the RPA on a reaction (on r²SCAN's orbitals) predicts that cubic FeH6Sr2 in Fm-3m, cubic (reaction: release_H2) has a RPA H2 release energy of 0.95 eV per molecule.